Calculated properties

At the r2SCAN+rVV10 level, NaLiTe (P4/nmm) shows a formation energy of -1.2 eV atom⁻¹.